Relaxed structures from a DFT study of Mo on Si's site at the 30° Shockley partial in Si (Fd-3m)

They can include metastable forms and reference structures, such as a clean host or a free molecule. Learned potentials proposed many of the starting structures, and made any amorphous part.

The defect in the perfect supercell (MoSi575, charge -1, net moment 1 μB), relaxed in r2SCAN:
576
Lattice="20.0042 -18.8602 0 20.0042 18.8602 0 0 0 15.3993" pbc="T T T"
Si 20.004 -16.504 0
Si 22.226 -15.717 0
Si 15.558 -13.361 0
Si 22.228 -13.359 0.001
Si 17.781 -12.575 0
Si 24.45 -12.573 0.001
Si 11.113 -10.217 -0.001
Si 17.782 -10.217 0
Si 24.452 -10.215 0.001
Si 13.336 -9.431 0
Si 20.004 -9.431 0
Si 26.674 -9.426 0
Si 13.336 -7.073 0
Si 20.003 -7.073 0
Si 26.652 -7.067 0.013
Si 8.891 -6.286 0
Si 15.558 -6.287 0
Si 22.224 -6.287 0.001
Si 28.871 -6.29 0
Si 8.891 -3.929 0
Si 15.559 -3.93 0
Si 22.227 -3.93 0.001
Si 28.892 -3.931 -0.001
Si 4.444 -3.143 -0.001
Si 11.114 -3.143 0
Si 17.782 -3.145 0
Si 24.45 -3.144 0
Si 31.107 -3.126 0.002
Si 4.445 -0.786 0
Si 11.114 -0.785 0
Si 17.782 -0.788 0
Si 24.45 -0.787 0
Si 31.105 -0.774 0.009
Si 37.786 -0.789 -0.001
Si -0.001 -0.002 0
Si 6.668 0 0
Si 13.337 0.001 0
Si 20.005 -0.001 0
Si 26.672 0 0
Si 6.669 2.358 0
Si 13.337 2.358 0
Si 20.004 2.357 0
Si 26.671 2.357 0
Si 33.339 2.353 -0.001
Si 8.892 3.145 0.001
Si 15.561 3.142 0.001
Si 22.227 3.143 0
Si 28.893 3.146 -0.001
Si 35.561 3.142 -0.001
Si 8.894 5.502 0.001
Si 15.559 5.498 0.001
Si 22.226 5.501 -0.001
Si 28.894 5.502 -0.001
Si 11.117 6.292 0.003
Si 17.781 6.287 0
Si 24.449 6.287 -0.001
Si 31.117 6.286 -0.001
Si 11.122 8.647 0.002
Si 17.781 8.644 -0.001
Si 24.449 8.645 -0.001
Si 13.351 9.418 0.016
Si 20.004 9.431 0
Si 26.672 9.432 -0.001
Si 26.673 11.789 -0.001
Si 15.575 12.565 0.007
Si 22.228 12.573 -0.001
Si 22.226 14.931 -0.001
Si 17.777 15.712 0
Si 13.359 11.774 0.05
Si 18.891 -15.719 1.925
Si 18.892 -13.361 1.925
Si 25.563 -13.358 1.925
Si 14.447 -12.574 1.925
Si 21.115 -12.575 1.925
Si 14.447 -10.217 1.925
Si 21.115 -10.217 1.926
Si 27.787 -10.213 1.924
Si 10.002 -9.43 1.924
Si 16.67 -9.431 1.925
Si 23.337 -9.43 1.926
Si 10.003 -7.072 1.924
Si 16.669 -7.073 1.925
Si 23.327 -7.072 1.931
Si 30 -7.07 1.918
Si 12.225 -6.287 1.924
Si 18.891 -6.288 1.925
Si 25.544 -6.287 1.933
Si 32.22 -6.283 1.934
Si 5.557 -3.928 1.924
Si 12.225 -3.929 1.925
Si 18.893 -3.931 1.925
Si 25.559 -3.929 1.927
Si 32.224 -3.928 1.917
Si 7.779 -3.143 1.925
Si 14.447 -3.144 1.925
Si 21.115 -3.145 1.925
Si 27.783 -3.145 1.921
Si 34.448 -3.149 1.919
Si 1.112 -0.787 1.924
Si 7.78 -0.785 1.925
Si 14.448 -0.786 1.925
Si 21.116 -0.787 1.925
Si 27.782 -0.786 1.926
Si 34.449 -0.791 1.922
Si 3.334 0 1.925
Si 10.003 0 1.926
Si 16.671 -0.002 1.926
Si 23.338 -0.001 1.925
Si 30 0.013 1.93
Si 36.671 -0.004 1.923
Si 3.335 2.358 1.925
Si 10.003 2.358 1.926
Si 16.671 2.355 1.926
Si 23.338 2.357 1.924
Si 30.001 2.366 1.929
Si 36.673 2.354 1.924
Si 5.557 3.145 1.925
Si 12.226 3.143 1.927
Si 18.893 3.143 1.925
Si 25.561 3.144 1.924
Si 32.228 3.142 1.924
Si 12.227 5.499 1.926
Si 18.893 5.5 1.925
Si 25.561 5.501 1.924
Si 32.228 5.5 1.924
Si 7.781 6.289 1.925
Si 14.455 6.272 1.935
Si 21.115 6.287 1.924
Si 27.783 6.289 1.924
Si 14.456 8.623 1.933
Si 21.116 8.645 1.924
Si 27.783 8.646 1.924
Si 10.005 9.434 1.922
Si 16.672 9.428 1.926
Si 23.338 9.431 1.924
Si 16.689 11.786 1.928
Si 23.34 11.788 1.924
Si 18.906 12.572 1.931
Si 25.562 12.575 1.924
Si 18.894 14.929 1.924
Si 21.116 15.716 1.925
Si 20.004 -16.504 3.85
Si 22.226 -15.717 3.85
Si 15.558 -13.361 3.85
Si 17.78 -12.575 3.85
Si 11.113 -10.216 3.849
Si 13.336 -9.431 3.85
Si 26.674 -9.428 3.85
Si 13.335 -7.073 3.849
Si 8.893 -6.286 3.849
Si 15.557 -6.288 3.849
Si 28.894 -6.288 3.846
Si 8.892 -3.929 3.849
Si 15.558 -3.93 3.85
Si 28.894 -3.93 3.847
Si 35.559 -3.932 3.846
Si 4.446 -3.143 3.85
Si 11.114 -3.143 3.85
Si 17.781 -3.146 3.85
Si 31.118 -3.143 3.845
Si 4.446 -0.785 3.85
Si 17.782 -0.79 3.849
Si 31.114 -0.785 3.849
Si 37.784 -0.789 3.848
Si -0.002 -0.002 3.849
Si 20.004 -0.001 3.85
Si 26.671 0.001 3.85
Si 33.338 -0.003 3.847
Si 20.005 2.356 3.849
Si 33.338 2.355 3.849
Si 22.227 3.143 3.849
Si 35.561 3.141 3.849
Si 8.893 5.503 3.85
Si 22.227 5.501 3.849
Si 11.116 6.289 3.85
Si 24.449 6.288 3.849
Si 31.117 6.287 3.849
Si 11.115 8.648 3.849
Si 24.451 8.645 3.849
Si 13.339 9.43 3.848
Si 26.672 9.433 3.848
Si 26.675 11.79 3.848
Si 15.558 12.57 3.844
Si 22.228 14.931 3.85
Si 17.779 15.714 3.848
Si 22.228 -13.359 3.85
Si 24.45 -12.572 3.85
Si 17.781 -10.218 3.85
Si 24.451 -10.215 3.85
Si 20.003 -9.431 3.85
Si 19.998 -7.074 3.853
Si 26.669 -7.07 3.851
Si 22.218 -6.287 3.854
Si 22.225 -3.93 3.851
Si 24.447 -3.143 3.851
Si 11.114 -0.786 3.85
Si 24.448 -0.786 3.85
Si 6.669 0.001 3.85
Si 13.337 -0.001 3.851
Si 6.67 2.359 3.85
Si 13.338 2.356 3.851
Si 26.671 2.359 3.85
Si 8.892 3.145 3.85
Si 15.563 3.135 3.855
Si 28.891 3.151 3.852
Si 15.563 5.49 3.857
Si 28.892 5.506 3.851
Si 17.783 6.285 3.851
Si 17.783 8.643 3.85
Si 20.006 9.429 3.851
Si 13.33 11.79 3.853
Si 20.014 11.787 3.854
Si 22.234 12.573 3.852
Si 18.892 -15.719 5.774
Si 18.893 -13.361 5.775
Si 25.563 -13.358 5.775
Si 14.446 -12.575 5.774
Si 21.115 -12.574 5.775
Si 14.447 -10.217 5.775
Si 21.116 -10.216 5.775
Si 27.786 -10.213 5.775
Si 10.002 -9.429 5.774
Si 16.669 -9.431 5.775
Si 23.338 -9.43 5.775
Si 10.003 -7.072 5.774
Si 16.665 -7.074 5.775
Si 23.335 -7.072 5.775
Si 30.004 -7.069 5.774
Si 12.225 -6.287 5.775
Si 18.886 -6.288 5.776
Si 25.558 -6.287 5.775
Si 32.228 -6.287 5.774
Si 5.559 -3.928 5.774
Si 12.225 -3.93 5.775
Si 18.891 -3.931 5.775
Si 25.561 -3.929 5.775
Si 32.224 -3.928 5.774
Si 7.781 -3.142 5.775
Si 14.447 -3.145 5.775
Si 21.113 -3.144 5.775
Si 27.785 -3.145 5.774
Si 34.45 -3.147 5.773
Si 1.111 -0.787 5.774
Si 7.781 -0.785 5.775
Si 14.448 -0.788 5.775
Si 21.114 -0.787 5.775
Si 27.782 -0.787 5.774
Si 34.449 -0.789 5.773
Si 3.334 0 5.774
Si 10.003 0.001 5.775
Si 16.673 -0.007 5.775
Si 23.337 0.001 5.774
Si 30.005 0.002 5.773
Si 36.672 -0.003 5.774
Si 16.674 2.348 5.776
Si 3.335 2.358 5.775
Si 10.004 2.359 5.775
Si 23.337 2.358 5.774
Si 30.003 2.36 5.774
Si 36.673 2.355 5.774
Si 5.557 3.145 5.775
Si 12.226 3.145 5.775
Si 18.894 3.141 5.775
Si 25.559 3.145 5.774
Si 32.227 3.142 5.774
Si 12.226 5.503 5.776
Si 18.895 5.499 5.775
Si 25.56 5.503 5.774
Si 32.228 5.5 5.774
Si 7.781 6.289 5.775
Si 14.45 6.287 5.776
Si 21.117 6.286 5.774
Si 27.781 6.293 5.774
Si 14.446 8.646 5.776
Si 21.118 8.643 5.774
Si 27.783 8.649 5.774
Si 10.005 9.433 5.776
Si 16.67 9.43 5.774
Si 23.341 9.431 5.774
Si 16.668 11.788 5.772
Si 23.348 11.788 5.774
Si 18.893 12.572 5.773
Si 25.568 12.575 5.774
Si 18.892 14.93 5.774
Si 21.115 15.716 5.774
Si 20.004 -16.504 7.699
Si 22.226 -15.717 7.7
Si 15.558 -13.361 7.699
Si 22.228 -13.359 7.7
Si 17.78 -12.575 7.7
Si 24.451 -12.572 7.7
Si 11.113 -10.216 7.699
Si 17.781 -10.217 7.7
Si 24.451 -10.214 7.7
Si 13.336 -9.43 7.7
Si 20.003 -9.431 7.7
Si 26.674 -9.428 7.702
Si 13.335 -7.073 7.7
Si 19.999 -7.074 7.698
Si 26.67 -7.07 7.7
Si 8.893 -6.286 7.7
Si 15.556 -6.288 7.701
Si 22.219 -6.287 7.697
Si 28.895 -6.288 7.704
Si 8.892 -3.929 7.7
Si 15.558 -3.93 7.7
Si 22.225 -3.929 7.699
Si 28.895 -3.929 7.701
Si 35.56 -3.931 7.7
Si 4.446 -3.142 7.699
Si 11.114 -3.143 7.7
Si 17.781 -3.146 7.701
Si 24.448 -3.143 7.699
Si 31.118 -3.142 7.703
Si 4.447 -0.785 7.699
Si 11.114 -0.786 7.7
Si 17.782 -0.79 7.701
Si 24.448 -0.785 7.698
Si 31.113 -0.784 7.698
Si 37.784 -0.788 7.699
Si -0.001 -0.002 7.699
Si 6.669 0.001 7.7
Si 13.337 -0.001 7.7
Si 20.004 -0.001 7.7
Si 26.671 0.001 7.698
Si 33.338 -0.002 7.699
Si 6.67 2.359 7.7
Si 13.338 2.356 7.7
Si 20.005 2.356 7.7
Si 26.671 2.359 7.698
Si 33.339 2.355 7.699
Si 8.892 3.146 7.7
Si 15.562 3.136 7.697
Si 22.227 3.143 7.7
Si 35.561 3.141 7.699
Si 28.891 3.152 7.695
Si 8.893 5.504 7.701
Si 15.563 5.492 7.696
Si 22.227 5.501 7.7
Si 28.892 5.507 7.697
Si 11.116 6.29 7.701
Si 17.783 6.285 7.698
Si 24.45 6.288 7.7
Si 31.117 6.287 7.699
Si 11.115 8.648 7.703
Si 17.783 8.644 7.699
Si 24.451 8.645 7.7
Si 13.339 9.432 7.705
Si 20.006 9.43 7.698
Si 26.673 9.433 7.7
Si 13.331 11.793 7.696
Si 20.015 11.787 7.692
Si 26.675 11.789 7.7
Si 15.559 12.571 7.701
Si 22.235 12.573 7.695
Si 22.229 14.931 7.698
Si 17.78 15.714 7.699
Si 18.892 -15.718 9.624
Si 18.893 -13.361 9.624
Si 25.563 -13.357 9.625
Si 14.447 -12.574 9.624
Si 21.115 -12.574 9.625
Si 14.447 -10.217 9.624
Si 21.116 -10.217 9.625
Si 27.787 -10.212 9.627
Si 10.002 -9.43 9.624
Si 16.67 -9.431 9.625
Si 23.338 -9.43 9.626
Si 10.003 -7.072 9.625
Si 16.669 -7.073 9.625
Si 23.329 -7.072 9.62
Si 30.003 -7.068 9.631
Si 12.225 -6.287 9.625
Si 18.891 -6.289 9.625
Si 25.547 -6.286 9.619
Si 32.222 -6.279 9.615
Si 5.557 -3.928 9.624
Si 12.225 -3.929 9.625
Si 18.893 -3.931 9.625
Si 25.56 -3.928 9.623
Si 32.224 -3.924 9.63
Si 7.779 -3.143 9.624
Si 14.447 -3.144 9.625
Si 21.115 -3.145 9.625
Si 27.784 -3.143 9.627
Si 34.449 -3.147 9.626
Si 1.112 -0.786 9.624
Si 7.78 -0.785 9.625
Si 14.448 -0.786 9.625
Si 21.116 -0.787 9.625
Si 27.782 -0.785 9.621
Si 34.449 -0.79 9.625
Si 3.334 0.001 9.624
Si 10.003 0.001 9.625
Si 16.671 -0.002 9.625
Si 23.338 0 9.624
Si 30 0.015 9.616
Si 36.672 -0.003 9.625
Si 3.335 2.358 9.624
Si 10.003 2.358 9.625
Si 16.671 2.355 9.625
Si 23.338 2.357 9.624
Si 30.001 2.368 9.618
Si 36.673 2.355 9.624
Si 5.558 3.145 9.625
Si 12.226 3.144 9.625
Si 18.893 3.143 9.625
Si 25.561 3.144 9.624
Si 32.228 3.143 9.624
Si 12.227 5.5 9.625
Si 18.893 5.5 9.625
Si 25.561 5.501 9.624
Si 32.228 5.5 9.624
Si 7.782 6.29 9.626
Si 14.454 6.275 9.618
Si 21.116 6.287 9.624
Si 27.783 6.289 9.624
Si 14.455 8.627 9.621
Si 21.116 8.645 9.624
Si 27.783 8.646 9.624
Si 10.006 9.435 9.63
Si 16.673 9.429 9.623
Si 23.338 9.431 9.624
Si 16.693 11.787 9.616
Si 23.34 11.789 9.623
Si 18.908 12.572 9.614
Si 25.562 12.575 9.624
Si 18.895 14.929 9.623
Si 21.116 15.716 9.623
Si 20.005 -16.504 11.549
Si 22.227 -15.717 11.549
Si 15.559 -13.36 11.549
Si 22.228 -13.359 11.549
Si 17.781 -12.574 11.549
Si 11.113 -10.216 11.549
Si 17.782 -10.217 11.549
Si 13.336 -9.431 11.549
Si 13.336 -7.073 11.55
Si 20.003 -7.073 11.55
Si 26.657 -7.065 11.54
Si 8.891 -6.286 11.549
Si 22.224 -6.287 11.55
Si 28.875 -6.283 11.547
Si 8.891 -3.929 11.549
Si 15.559 -3.93 11.55
Si 22.227 -3.929 11.549
Si 28.895 -3.926 11.549
Si 35.563 -3.938 11.546
Si 4.444 -3.143 11.549
Si 11.113 -3.143 11.55
Si 17.782 -3.145 11.55
Si 24.45 -3.144 11.549
Si 31.111 -3.12 11.548
Si 4.445 -0.786 11.549
Si 11.114 -0.785 11.55
Si 17.782 -0.788 11.55
Si 24.45 -0.787 11.549
Si 31.105 -0.769 11.536
Si 37.786 -0.789 11.549
Si -0.001 -0.001 11.548
Si 6.668 0.001 11.549
Si 20.005 -0.001 11.549
Si 26.673 0 11.549
Si 33.337 -0.003 11.549
Si 6.669 2.358 11.55
Si 20.004 2.357 11.549
Si 26.671 2.357 11.549
Si 33.339 2.354 11.548
Si 8.892 3.145 11.55
Si 22.227 3.143 11.549
Si 28.893 3.146 11.548
Si 35.562 3.143 11.549
Si 22.226 5.501 11.549
Si 28.894 5.502 11.549
Si 11.116 6.292 11.549
Si 17.781 6.287 11.549
Si 24.449 6.287 11.549
Si 31.117 6.286 11.549
Si 17.781 8.645 11.55
Si 24.449 8.645 11.549
Si 13.35 9.417 11.542
Si 20.004 9.431 11.549
Si 26.672 9.432 11.549
Si 13.356 11.77 11.499
Si 20.007 11.789 11.548
Si 26.673 11.789 11.549
Si 15.575 12.563 11.533
Si 22.228 12.573 11.548
Si 22.226 14.931 11.549
Si 17.778 15.712 11.546
Si 24.45 -12.572 11.55
Si 24.453 -10.214 11.55
Si 20.005 -9.431 11.55
Si 26.676 -9.425 11.553
Si 15.558 -6.287 11.55
Si 13.337 0.001 11.55
Si 13.337 2.358 11.55
Si 15.56 3.142 11.55
Si 8.894 5.502 11.551
Si 15.559 5.499 11.551
Si 11.12 8.648 11.551
Si 18.895 -15.714 13.474
Si 18.895 -13.358 13.474
Si 25.558 -13.364 13.475
Si 14.447 -12.575 13.474
Si 21.117 -12.572 13.475
Si 14.448 -10.217 13.474
Si 21.118 -10.215 13.475
Si 27.784 -10.226 13.476
Si 10.002 -9.43 13.474
Si 16.67 -9.431 13.475
Si 23.34 -9.429 13.475
Si 10.002 -7.072 13.474
Si 16.669 -7.074 13.475
Si 23.337 -7.071 13.475
Si 29.956 -7.1 13.471
Si 12.225 -6.287 13.474
Si 18.892 -6.288 13.475
Si 25.558 -6.286 13.475
Mo 32.23 -6.286 13.474
Si 5.557 -3.928 13.474
Si 12.225 -3.929 13.475
Si 18.893 -3.93 13.475
Si 25.562 -3.929 13.474
Si 32.238 -3.871 13.476
Si 7.779 -3.142 13.474
Si 14.447 -3.144 13.475
Si 21.116 -3.144 13.475
Si 27.784 -3.144 13.474
Si 34.467 -3.137 13.471
Si 1.11 -0.789 13.474
Si 7.78 -0.785 13.475
Si 14.448 -0.786 13.475
Si 21.116 -0.787 13.474
Si 27.783 -0.787 13.474
Si 34.461 -0.782 13.472
Si 3.332 -0.002 13.474
Si 10.003 0.002 13.475
Si 16.671 -0.001 13.475
Si 23.339 -0.001 13.474
Si 30.004 0.002 13.473
Si 36.679 0.006 13.473
Si 3.332 2.355 13.474
Si 10.004 2.359 13.475
Si 16.671 2.355 13.475
Si 23.338 2.357 13.474
Si 30.004 2.358 13.473
Si 36.678 2.361 13.473
Si 5.554 3.14 13.475
Si 12.226 3.147 13.475
Si 18.893 3.143 13.475
Si 25.561 3.144 13.474
Si 32.228 3.141 13.473
Si 12.227 5.505 13.475
Si 18.892 5.501 13.474
Si 25.56 5.501 13.474
Si 32.229 5.499 13.474
Si 7.775 6.28 13.475
Si 14.45 6.29 13.476
Si 21.115 6.287 13.474
Si 27.783 6.289 13.474
Si 14.449 8.644 13.478
Si 21.115 8.645 13.474
Si 27.783 8.646 13.474
Si 10.002 9.414 13.477
Si 16.67 9.43 13.474
Si 23.338 9.431 13.474
Si 16.671 11.786 13.47
Si 23.34 11.788 13.474
Si 18.89 12.57 13.473
Si 25.561 12.575 13.474
Si 18.889 14.928 13.473
Si 21.111 15.714 13.473
Si 35.561 -3.937 15.397
Si 33.336 -0.005 15.396
Si 20.006 11.789 15.398
